DFT results

[PBEsol on rescaled r2SCAN geometries] cubic Al in Fm-3m, No. 225, cleavage through a sheet of Ga on Al sites in the (111) plane, Ga areal density 3.63 nm⁻², i.e. 1 per 4 in-plane primitive cells, uncharged cell, interlayer spacing 2.30 Å at the cut (remark: not checked against measurements): relaxed work of separation W_sep (both surfaces combined) = 1.838 J/m2
[RPBE on rescaled PBEsol geometries] hexagonal Co in P63/mmc, No. 194, cleavage through a sheet of Sc on Co sites in the (0001) plane, Sc areal density 4.78 nm⁻², i.e. 1 per 4 in-plane primitive cells, uncharged cell, interlayer spacing 1.98 Å at the cut (remark: not checked against measurements): relaxed work of separation W_sep (both surfaces combined) = 2.96 J/m2
[r2SCAN+rVV10 on r2SCAN geometries] cubic AlNi in Pm-3m, No. 221, cleavage on the (110) plane, cleaved between atomic layers 2.02 Å apart, each surface terminated by both Ni and Al (remark: not checked against measurements): relaxed cleavage energy (sum over both faces, 1×1 cell) = 4.05 J/m2, sum of the unrelaxed surface energies of the two cleavage faces (γ1 + γ2) = 4.23 J/m2, maximum traction under rigid separation (estimated at the r2SCAN peak-traction opening) = 29.2 GPa
[PBEsol on rescaled r2SCAN geometries] cubic Cu in Fm-3m, No. 225, cleavage through a sheet of Pt on Cu sites in the (111) plane, Pt areal density 4.52 nm⁻², i.e. 1 per 4 in-plane primitive cells, uncharged cell, interlayer spacing 2.06 Å at the cut (remark: not checked against measurements): relaxed work of separation W_sep (both surfaces combined) = 3.24 J/m2
[PBEsol on rescaled r2SCAN geometries] Mo in Im-3m, cleavage on the (310) plane, cut between atomic planes 1.00 Å apart (remark: not checked against measurements; may be of another magnetic state): relaxed cleavage energy (sum over both faces, 1×1 cell) = 6.96 J/m2, sum of the unrelaxed surface energies of the two cleavage faces (γ1 + γ2) = 7.60 J/m2, maximum traction under rigid separation (estimated at the r2SCAN peak-traction opening) = 41.2 GPa
[RPBE on rescaled r2SCAN geometries] cubic NiSi2 in Fm-3m, No. 225, cleavage on the (111) plane, cubic fluorite phase, cleavage between two adjacent Si planes spaced 1.55 Å apart (remark: not checked against measurements): relaxed cleavage energy (sum over both faces, 1×1 cell) = 1.809 J/m2, sum of the unrelaxed surface energies of the two cleavage faces (γ1 + γ2) = 1.913 J/m2, maximum traction under rigid separation (estimated at the r2SCAN peak-traction opening) = 20.1 GPa
[r2SCAN+rVV10 on r2SCAN geometries] cubic LiF in Fm-3m, No. 225, cleavage on the (110) plane, cleaved between atomic layers 1.41 Å apart, each surface terminated by both Li and F (remark: not checked against measurements): relaxed cleavage energy (sum over both faces, 1×1 cell) = 2.14 J/m2, sum of the unrelaxed surface energies of the two cleavage faces (γ1 + γ2) = 2.34 J/m2, maximum traction under rigid separation (estimated at the r2SCAN peak-traction opening) = 16.0 GPa
[HSE06 on r2SCAN geometries] cubic SiC in F-43m, No. 216, cleavage on the (110) plane, cleaved between atomic layers 1.54 Å apart, each surface terminated by both Si and C (remark: not checked against measurements): relaxed cleavage energy (sum over both faces, 1×1 cell) = 6.44 J/m2
[r2SCAN+rVV10 on r2SCAN geometries] cubic MgO in Fm-3m, No. 225, cleavage on the (110) plane, cleaved between atomic layers 1.48 Å apart, each surface terminated by both Mg and O (remark: not checked against measurements): relaxed cleavage energy (sum over both faces, 1×1 cell) = 5.40 J/m2, sum of the unrelaxed surface energies of the two cleavage faces (γ1 + γ2) = 5.75 J/m2, maximum traction under rigid separation (estimated at the r2SCAN peak-traction opening) = 37.3 GPa
[r2SCAN+rVV10 on r2SCAN geometries] orthorhombic NiSi in Pnma, No. 62, cleavage on the (101) plane, MnP structure, setting with c > a > b, interlayer spacing 0.71 Å at the cut, Si termination on both surfaces (remark: not checked against measurements): relaxed cleavage energy (sum over both faces, 1×1 cell) = 4.30 J/m2, sum of the unrelaxed surface energies of the two cleavage faces (γ1 + γ2) = 4.70 J/m2, maximum traction under rigid separation (estimated at the r2SCAN peak-traction opening) = 33.3 GPa
[r2SCAN meta-GGA] hexagonal Ru in P63/mmc, No. 194, cleavage on the (10-11) plane, split where the atomic layer spacing is 1.71 Å (remark: not checked against measurements): relaxed cleavage energy (sum over both faces, 1×1 cell) = 6.33 J/m2, sum of the unrelaxed surface energies of the two cleavage faces (γ1 + γ2) = 6.58 J/m2, σ_max of the rigid traction–separation curve = 45.8 GPa, separation δ at maximum traction = 0.52 Å, unrelaxed cleavage energy per broken bond = 0.77 eV
[r2SCAN+rVV10 on r2SCAN geometries] cubic AlCo in Pm-3m, No. 221, cleavage on the (111) plane, fracture surfaces ending in Al and Co layers respectively, originally 0.81 Å apart (remark: not checked against measurements; r2SCAN probably overstates the clean faces' magnetism): relaxed cleavage energy (sum over both faces, 1×1 cell) = 6.11 J/m2, sum of the unrelaxed surface energies of the two cleavage faces (γ1 + γ2) = 6.28 J/m2, maximum traction under rigid separation (estimated at the r2SCAN peak-traction opening) = 36.3 GPa
[r2SCAN+rVV10 on r2SCAN geometries] cubic PbTe in Fm-3m, No. 225, cleavage on the (100) plane, cleaved between atomic layers 3.27 Å apart, each surface terminated by both Pb and Te (remark: not checked against measurements): relaxed cleavage energy (sum over both faces, 1×1 cell) = 0.681 J/m2, sum of the unrelaxed surface energies of the two cleavage faces (γ1 + γ2) = 0.792 J/m2, maximum traction under rigid separation (estimated at the r2SCAN peak-traction opening) = 4.71 GPa
[HSE06 on r2SCAN geometries] NaCl in Fm-3m, cleavage on the (111) plane, cut between atomic planes 1.62 Å apart, with Na outermost on one side and Cl on the other (remark: not checked against measurements; may depend on the slab's thickness; may be of another magnetic state): relaxed cleavage energy (sum over both faces, 1×1 cell) = 3.50 J/m2
[r2SCAN+rVV10] hexagonal C in P63/mmc, No. 194, cleavage on the (10-10) plane, graphitic polymorph, cleavage leaving some of one plane's atoms on each side (remark: not checked against measurements; may depend on the slab's thickness; r2SCAN probably overstates the clean faces' magnetism): relaxed cleavage energy (sum over both faces, 1×1 cell) = 6.44 J/m2
[r2SCAN+rVV10 on r2SCAN geometries] MoSi2 in I4/mmm, cleavage on the (001) plane, C11b structure, cut between atomic planes 1.33 Å apart, with Si outermost on both sides (remark: not checked against measurements): relaxed cleavage energy (sum over both faces, 1×1 cell) = 5.47 J/m2, sum of the unrelaxed surface energies of the two cleavage faces (γ1 + γ2) = 5.58 J/m2, maximum traction under rigid separation (estimated at the r2SCAN peak-traction opening) = 36.5 GPa
[PBEsol on rescaled r2SCAN geometries] cubic Pt in Fm-3m, No. 225, cleavage on the (111) plane, split where the atomic layer spacing is 2.27 Å (remark: not checked against measurements): relaxed cleavage energy (sum over both faces, 1×1 cell) = 3.68 J/m2, sum of the unrelaxed surface energies of the two cleavage faces (γ1 + γ2) = 3.68 J/m2, maximum traction under rigid separation (estimated at the r2SCAN peak-traction opening) = 30.0 GPa
[r2SCAN+rVV10 on r2SCAN geometries] cubic Ir in Fm-3m, No. 225, cleavage on the (311) plane, split where the atomic layer spacing is 1.16 Å (remark: not checked against measurements): relaxed cleavage energy (sum over both faces, 1×1 cell) = 7.16 J/m2, sum of the unrelaxed surface energies of the two cleavage faces (γ1 + γ2) = 7.66 J/m2, maximum traction under rigid separation (estimated at the r2SCAN peak-traction opening) = 44.1 GPa
[r2SCAN meta-GGA] cubic ZrC in Fm-3m, No. 225, cleavage on the (211) plane, a cut that shares one atomic plane's atoms between the two sides, with C outermost on one side and Zr on the other (remark: not checked against measurements; may depend on the slab's thickness; a molecule has left the face, so the crystal has begun to decompose; r2SCAN probably overstates the clean faces' magnetism): relaxed cleavage energy (sum over both faces, 1×1 cell) = 5.62 J/m2
[RPBE on rescaled r2SCAN geometries] cubic AlRh in Pm-3m, No. 221, cleavage on the (100) plane, fracture surfaces ending in Al and Rh layers respectively, originally 1.49 Å apart (remark: not checked against measurements; may be of another magnetic state): relaxed cleavage energy (sum over both faces, 1×1 cell) = 5.10 J/m2, sum of the unrelaxed surface energies of the two cleavage faces (γ1 + γ2) = 5.45 J/m2, maximum traction under rigid separation (estimated at the r2SCAN peak-traction opening) = 29.1 GPa
[rev-vdW-DF2 on rescaled r2SCAN+rVV10 geometries] rhombohedral Sb2Te3 in R-3m, No. 166, cleavage on the (0001) plane, tetradymite structure, cut between atomic planes 2.98 Å apart, with Te outermost on both sides (remark: not checked against measurements): relaxed cleavage energy (sum over both faces, 1×1 cell) = 0.359 J/m2, sum of the unrelaxed surface energies of the two cleavage faces (γ1 + γ2) = 0.357 J/m2, ideal cleavage strength (rigid separation, estimated at the r2SCAN+rVV10 peak-stress opening) = 1.44 GPa
[HSE06 on r2SCAN geometries] Ga2O3 in C2/m, cleavage on the (-201) plane, β-gallia-type structure, axes b < c < a, β = 104°, a corrugated cut whose sides interlock by 0.03 Å, with Ga outermost on both sides (remark: not checked against measurements): relaxed cleavage energy (sum over both faces, 1×1 cell) = 1.685 J/m2
[r2SCAN+rVV10 on r2SCAN geometries] rhombohedral Bi in R-3m, No. 166, cleavage on the (01-12) plane, A7-type, interlayer spacing of 3.07 Å at the cleavage plane (remark: not checked against measurements; may depend on the slab's thickness): relaxed cleavage energy (sum over both faces, 1×1 cell) = 0.801 J/m2
[PBEsol on rescaled r2SCAN geometries] WSi2 in I4/mmm, cleavage on the (100) plane, C11b structure, cut between atomic planes 1.61 Å apart, with W and Si outermost on both sides (remark: not checked against measurements): relaxed cleavage energy (sum over both faces, 1×1 cell) = 6.17 J/m2, sum of the unrelaxed surface energies of the two cleavage faces (γ1 + γ2) = 6.27 J/m2, maximum traction under rigid separation (estimated at the r2SCAN peak-traction opening) = 44.5 GPa
[PBEsol on rescaled r2SCAN geometries] monoclinic HfO2 in P21/c, No. 14, cleavage on the (010) plane, baddeleyite cell, a < b < c, β = 100°, O/O-terminated cleavage through a 0.08 Å interlayer gap (remark: not checked against measurements; may depend on the slab's thickness; the slab may have begun to change phase, so it may depend on the thickness): relaxed cleavage energy (sum over both faces, 1×1 cell) = 3.11 J/m2
[PBEsol on rescaled r2SCAN geometries] cubic TiN in Fm-3m, No. 225, cleavage on the (311) plane, cut with steps, periodic cell with sides 5.18 and 5.98 Å and included angle 107° (remark: not checked against measurements): ideal work of separation to form two relaxed surfaces in the most favorable configuration found with r2SCAN = 5.12 J/m2
[r2SCAN meta-GGA] cubic Rh in Fm-3m, No. 225, cleavage through a sheet of As on Rh sites in the (111) plane, As areal density 4.0 nm⁻², i.e. 1 per 4 in-plane primitive cells, uncharged cell, interlayer spacing 2.19 Å at the cut (remark: not checked against measurements): relaxed work of separation W_sep (both surfaces combined) = 3.68 J/m2
[RPBE on rescaled r2SCAN geometries] cubic HfN in Fm-3m, No. 225, cleavage on the (110) plane, cleaved with a step, in-plane cell dimensions 4.52 × 6.40 Å (remark: not checked against measurements): ideal work of separation to form two relaxed surfaces in the most favorable configuration found with r2SCAN = 3.69 J/m2
[RPBE on rescaled r2SCAN geometries] tetragonal In in I4/mmm, No. 139, cleavage on the (101) plane, body-centred tetragonal structure, cut between atomic planes 2.72 Å apart (remark: not checked against measurements; in r2SCAN the structure is unstable, or nearly so, even before it's strained): relaxed cleavage energy (sum over both faces, 1×1 cell) = 0.434 J/m2, sum of the unrelaxed surface energies of the two cleavage faces (γ1 + γ2) = 0.434 J/m2, maximum traction under rigid separation (estimated at the r2SCAN peak-traction opening) = 3.33 GPa
[r2SCAN+rVV10 on r2SCAN geometries] cubic InSb in F-43m, No. 216, cleavage on the (110) plane, cleaved between atomic layers 2.32 Å apart, each surface terminated by both In and Sb (remark: not checked against measurements): relaxed cleavage energy (sum over both faces, 1×1 cell) = 1.09 J/m2, sum of the unrelaxed surface energies of the two cleavage faces (γ1 + γ2) = 1.777 J/m2, maximum traction under rigid separation (estimated at the r2SCAN peak-traction opening) = 10.2 GPa
[r2SCAN+rVV10 on r2SCAN geometries] tetragonal MgF2 in P42/mnm, No. 136, cleavage on the (110) plane, rutile phase, fluorine termination on both faces, cut through a 0.69 Å interlayer gap (remark: not checked against measurements): relaxed cleavage energy (sum over both faces, 1×1 cell) = 1.837 J/m2, sum of the unrelaxed surface energies of the two cleavage faces (γ1 + γ2) = 2.22 J/m2, maximum traction under rigid separation (estimated at the r2SCAN peak-traction opening) = 15.9 GPa
[HSE06 on r2SCAN geometries] cubic BaF2 in Fm-3m, No. 225, cleavage on the (111) plane, cubic fluorite phase, cleavage between two adjacent F planes spaced 1.79 Å apart (remark: not checked against measurements): relaxed cleavage energy (sum over both faces, 1×1 cell) = 0.582 J/m2